Calculated properties

compound; space group; case; theory; remark; result
wet-etch step in which aqueous HF cleaves the Si-H bond on silicon (modeled as the cluster Si(SiH3)3-H); -; microsolvated by 6 extra waters, 1 mol/L etchant, associative route; PBE0-D3(BJ)/SMD//B3LYP-D4; "this method missed its lab check; the change with temperature is unreliable"; log10 of the pseudo-first-order Eyring rate constant per bond in s⁻¹ at 80 °C and 1 mol/L etchant -2.2
α-cristobalite SiO2(101) with 4.9 single silanols per nm²; -; "reaction O-Ni(C5H5)* + H2 → O-NiH* + CpH (co-reactant's ligand exchange; following O-H* + NiCp2 → O-Ni(C5H5)* + CpH; the grafted Ni is bonded to one O of the surface), 1.63 nm² cell"; rev-vdW-DF2//r²SCAN+rVV10; "r2SCAN+rVV10 missed its lab check on barriers; a spin crossing wasn't calculated"; "E_a from the adsorbed state 0.55 eV; E_TS − E(separated reactants) 0.47 eV; reverse activation barrier measured from the adsorbed final state 0.79 eV; max(E_j − E_i) over all states i and later states j of the reaction path, including the desorbed state 2.28 eV"
wurtzite GaN; P63mc; Ca on Ga's site next to Sc on Ga's site, charge -1; r2SCAN; -; "net atomic charge from Bader analysis for one N atom 1.3 Å from the center of the defect -1.70 e; net atomic charge from Bader analysis for one N atom 2.1 Å from the center of the defect -1.69 e; average Bader charge of 2 N atoms 2.8 Å from the defect center -1.67 e; net atomic charge from Bader analysis for one Ga atom 2.8 Å from the center of the defect 1.60 e; average Bader charge of 2 N atoms 3.2 Å from the defect center -1.67 e; net atomic charge from Bader analysis for one N atom 3.7 Å from the center of the defect -1.67 e"
amorphous indium gallium oxide with an atomic In:Ga ratio of 1:1; -; Ga atom (bonded to 4 O at 1.81 to 1.88 Å), quenched sample no. 5, free of defects; HSE06 on r²SCAN geometries; "such values missed their lab check; a learned potential made the glass; the sign means little, as η is near 1"; nuclear quadrupole coupling constant C_Q of ⁷¹Ga 14.2 MHz
CoCl2* scission to CoCl* + Cl* on Si-terminated CoSi2 (111) precovered by 9.0 Cl nm⁻²; -; supercell area of 1.12 nm²; RPBE//rev-vdW-DF2; "the saddle has no imaginary mode on a rigid slab; the surface itself rearranges; the layer rearranges into a higher form than its reference, and a lower one may exist; may include a further rebuilding of the surface; any barrier to entering the layer is left out; the saddle is mainly another motion than the bond's breaking"; transition-state level on the energy profile, with the gas-phase reactant as zero 1.82 eV
a single Bi adatom at an A step (with a square microfacet) of Ti(0001); -; -; RPBE; the same calculation in r2SCAN+rVV10 missed its lab check on barriers; "upper-terrace surface diffusion activation energy, hop mechanism 0.029 eV; E_a for hopping along the step foot 0.183 eV; hopping barrier for interlayer transport down the step, measured from the upper-edge site 0.874 eV; Ehrlich–Schwoebel barrier for hopping (step-descent saddle energy minus terrace saddle energy) 0.781 eV; energy barrier for an adatom at the upper step edge to descend by exchange with a step-edge atom 0.341 eV; additional step-edge barrier for exchange descent, taken as descent saddle energy minus terrace saddle energy 0.248 eV"
cubic AlAs; -; vacancy–O defect pair (V_Al–O_As), charge 0, C3v symmetry, local vibrational mode: the highest of 5, 2-fold degenerate; r2SCAN; the ground state's spin is unsure; "fraction of the mode's kinetic energy localized on the defect's O atom 0.75; fraction of the mode's kinetic energy on an Al atom 1.92 Å from the defect's O (largest fraction among 3 such atoms) 0.07; KE(Al)/KE(mode) for Al at 1.92 Å from defect O (2nd highest ratio of 3 such atoms) 0.07; fraction of the mode's kinetic energy on an Al atom 1.92 Å from the defect's O (3rd largest fraction among 3 such atoms) 0.07"
aqueous conversion of [Au(C2H3N3)2(H2O)2]³⁺ (square planar, singlet, ligand bound by 2 ring N, protonated at ring N ×2) to [Au(C2H3N3)(C2H4N3)(OH)(H2O)]³⁺ (square planar, singlet, ligand bound by 2 ring N, protonated at ring N ×3); -; "balanced by liquid water; ligand, in any protonation state: 1,2,4-triazole"; r²SCAN-D4/SMD//B3LYP-D4 with no outer waters; not checked against measurements; standard Gibbs energy change (ΔG°, 25 °C) -2.7 kJ mol⁻¹
tetragonal (P42/nmc) HfO2 with La on 9.38% of the cation sites and V on 9.38% of the cation sites; -; stress-free, one quasi-random Hf26La3V3O64 cell; r²SCAN+rVV10; the tetragonal cell is distorted, and is tetragonal only on average; "mean Born charge of lanthanum 4.32 e; mean Born charge of hafnium 5.30 e; mean Born charge of vanadium 4.90 e; mean Born charge of oxygen -2.58 e"
aqueous conversion of [Sn(C5H7O2)(OH)(H2O)] (distorted seesaw, singlet, ligand bound by 2 carbonyl O) to [Sn(C5H7O2)(OH)] (trigonal pyramidal, singlet, ligand bound by 2 carbonyl O); -; "balanced by liquid water; ligand, in any protonation state: acetylacetonate"; r²SCAN-D4/SMD//B3LYP-D4 with no outer waters; not checked against measurements; standard Gibbs energy change (ΔG°, 25 °C) -8.0 kJ mol⁻¹
OH⁻-induced Si–Si cleavage of SiF3-SiH2SiH3 in water (cluster model for Si); -; microsolvated by 3 extra waters, 1 mol/L etchant, associative route; LC-ωPBE-D3(BJ)/SMD//B3LYP-D4; "this method missed its lab check; no saddle was found, so a constrained structure stands in for it"; first transition-state free energy referenced to the reactants at infinite separation (silicon–oxygen bond formation, 25 °C) 49.1 kJ mol⁻¹
hydroxylated monoclinic HfO2(-111), with 2.3 terminal OH and 2.3 bridging OH per nm²; -; "band of the bend of OH bonded to two Hf (mixed with the bend of SiH bonded to Hf and two O; the 2nd highest in wavenumber of 4 such; one mode per cell) at the reacting site after the step O-H* + SiH3(NSi2H6) → O-SiH3* + disilazane, 1.3 nm² cell"; r²SCAN+rVV10; the product may have lower forms; contribution of the assigned motion to the band 60 %
cadmium-doped wurtzite ZnO (25% of cation sites); -; (0001) film, -1% biaxial strain, one Zn36Cd12O48 SQS; r²SCAN+rVV10; -; mean bond length around Cd 2.170 Å
elementary step Si3H8* → SiH3SiH2SiH2* + H* on the Si termination of NbSi2(10-12) at 16.3 nm⁻² F precoverage; -; supercell area of 1.53 nm²; optB88-vdW//rev-vdW-DF2; "the same calculation in rev-vdW-DF2 missed its lab check on clean surfaces' barriers; the surface itself rearranges; the layer rearranges into a lower form than its reference; it may split as it lands; the layer has a lower arrangement that the search missed; the barrier may be far too high, as the path may not begin at the reactant's lowest pose; counts from the reactant's rearranged layer; the top may be too high, as its layer is in a higher form than the reactant's; may include a further rebuilding of the surface"; E_TS − E_IS, with the adsorbed reactant as initial state 2.18 eV
an isolated pair of neutral Os and Hg atoms; -; lowest electronic state found, head-on collision, by centre-of-mass energy; scalar-relativistic MP2; not checked against measurements; distance of closest approach r_0 at E = 300 eV 1.029 Å
otherwise H-saturated Si(110) surface; -; "band of the rock of SiH3 bonded to Si (mixed with the rock of SiH3 bonded to Ge; 2 modes per cell) at the reacting site after the step Si2H6(g) → SiH3* + SiH3* (at two bonded surface atoms (bare Si and bare Ge)), 1.3 nm² surface cell"; PBEsol; the product may have lower forms; ω_harm (intensity-weighted mean) 492 cm^-1
argutite (GeO2); -; substitutional Ni impurity at the Ge site (Ni_Ge), charge -1, spin 1/2, about D2h symmetry; HSE06; -; "total spin-up minus spin-down population of the Ge atoms 0.01 electrons; total spin-up minus spin-down population of the Ni atoms 0.90 electrons; total spin-up minus spin-down population of the O atoms 0.09 electrons"
p(2×2) asymmetric-dimer reconstruction of clean Ge(100); -; N atom (bonded to 2 N) of intact adsorbed benzotriazole, adsorption density 0.78 nm⁻²; r²SCAN on r²SCAN+rVV10 geometries; less sure, as electrons probably drifted into a level that the hole pulls down; "final-state Bader charge of N, including the core-hole charge -0.41 e; increase in the adsorbate's Bader electron population with the core hole (an overestimate of the charge transfer) 0.66"
amorphous-phase TiSi2O6; -; one Xe atom, at one cell's bottleneck, in a ring of 4 Ti, 4 Si and 8 O atoms, centred 1.75 Å from the nearest atom of the undisturbed glass, closest contact Xe to O 2.91 Å; r²SCAN on r²SCAN+rVV10 geometries; "not checked against measurements; a learned potential made the glass; bonds of the glass change"; "E_a for permeation (highest transition state on the easiest route through the glass vs. the free gas) 3.13 eV; bottleneck energy of the easiest diffusion path through the glass, relative to the most stable site 2.99 eV"
amorphous indium gallium zinc oxide with an atomic ratio of In:Ga:Zn = 2:3:1; -; "O atom (bonded to 3 In; to 3 In and 1 Zn without the defect; 2.85 Å from the defect) at an O vacancy (charge +2; the missing O was bonded to 2 In, 1 Ga and 1 Zn; nearest metals In at 2.3 Å, In at 2.6 Å, Zn at 2.7 Å, Ga at 2.7 Å and In at 3.4 Å)"; r2SCAN; "such values missed their lab check; a learned potential made the glass"; "¹⁷O quadrupolar coupling constant C_Q 4.44 MHz; electric-field-gradient (EFG) asymmetry η 0.42"
Si3N4 (amorphous, surface F: 4.3 nm⁻², surface NH: 4.3 nm⁻²); -; etch step (*N)2(*NH)SiF + HF(g) + H2O(g) → (*N)2SiF2···*NH2 + H2O(g) (HF adding across the Si-N back bond (to *NH), with H2O as the proton's relay), initial Si coordination: F 1.59, N 1.69, N 1.80, N 1.84 Å, cell area 1.16 nm²; r²SCAN+rVV10; "not checked against measurements; one patch of a glass that a learned potential made; one site of one small amorphous model; the surface is metastable, as it has a lower form"; ΔE_ads of the co-adsorbed reactant pair (negative if favorable) -1.34 eV
zinc blende GaP; -; Zn–N defect pair (Zn_Ga–N_P), most stable configuration of each charge state; HSE06; not checked against measurements; "shift of the defect formation energy on -1.5% hydrostatic volume change, q = -1, Fermi level pinned at the valence band maximum -188 meV; shift of the defect formation energy on +1.5% hydrostatic volume change, q = -1, Fermi level pinned at the valence band maximum 178 meV; change in defect formation energy at -2% biaxial strain in the (001) plane, most favorable orientation, charge state -1, Fermi level at the VBM -378 meV; change in defect formation energy at +2% biaxial strain in the (001) plane, most favorable orientation, charge state -1, Fermi level at the VBM 124 meV; E_form(ε = -1%) − E_form(ε = 0), uniaxial σ ∥ [110], q = -1, E_F = E_V, lowest-energy orientation -135 meV; E_form(ε = +1%) − E_form(ε = 0), uniaxial σ ∥ [110], q = -1, E_F = E_V, lowest-energy orientation 28 meV"
θ-Al2O3; -; H–F defect pair (H_i–F_O), charge +1, spin 1/2, on the O site with 3 Al at a mean 1.83 Å, about C1 symmetry, nucleus: Al with 3 O at 1.73 to 1.77 Å, 1 F at 1.86 Å and 1 H at 1.98 Å, 1.98 Å from the atom with the most spin; DD-PBE0 on HSE06 geometries; this charge is never the stable one; "²⁷Al quadrupolar coupling constant 14.2 MHz; atomic spin population (Voronoi partitioning) 0.045 electrons"
reaction 2 AlH3(N(CH3)3)(g) + NiCp(NO)(g) → NiAl(s) + AlCp(g) + 2 N(CH3)3(g) + 1/2 H2(g) + NH3(g) + H2O(g); -; -; CCSD(T) with measured sublimation enthalpies and rev-vdW-DF2's formation energy of the solid; -; enthalpy of reaction at 298 K -3.47 eV